DFT results

rev-vdW-DF2//r2SCAN+rVV10 gives the reaction HfCp(NMe2)3 → C11H22HfN3* + H* (by C-H scission; HfCp(NMe2)3 = (cyclopentadienyl)tris(dimethylamido)hafnium) at a full inhibitor layer of ethanol (bound by EtOH → C2H5O* + ½ H2; 6.7 per nm²), less one molecule per cell, on clean W(110) (lateral cell area: 1.48 nm²) (remark: not checked against measurements; the inhibitors move aside, over an unknown barrier; the reference layer relaxed to a lower form) a ΔE$_{TS}$ (vs. separated reactants) of 1.80 eV and an increase in TS energy caused by the inhibitor, relative to the uninhibited surface, each at its best site of 4.47 eV.
rev-vdW-DF2//r2SCAN+rVV10 gives the reaction MoOF4 → MoOF3* + F* at a full inhibitor layer of bis(dimethylamino)dimethylsilane (bound by SiMe2(NMe2)2 + H* → SiC4H12N* + C2H7N; 1.8 per nm²) on amorphous Al$_{2}$O$_{3}$ with 7.2 OH/nm² (lateral cell area: 1.11 nm²) (remark: not checked against measurements; one patch of a glass that a learned potential made; the slab has a lower form; the top may be a constrained point on the way into the layer) a ΔE$_{TS}$ (vs. separated reactants) of -0.09 eV and an increase in TS energy caused by the inhibitor, relative to the uninhibited surface, each at its best site of 0.34 eV.